AgFeZrF7 (space group Cmcm, orthorhombic) / r²SCAN / net magnetization 0.4 μ_B/atom
Mn3Co3AsSbP (space group P-6), at 7.5 GPa / rev-vdW-DF2 / net magnetization 1.0 μ_B/atom